DFT results

Mo4Te7Se, two-dimensional (2D) nanosheet
functional: PET-OMat-S (machine-learned potential)
remark: doubtful: the cell and its end members may not have kept one structure
energy of mixing from MoSe2 and MoTe2 as such sheets: 7.096 meV/atom

Mo4Te5Se3, two-dimensional (2D) nanosheet
functional: PBEsol
remark: doubtful: it includes the strain energy of another functional's geometry
energy of mixing from MoSe2 and MoTe2 as such sheets: 8.751 meV/atom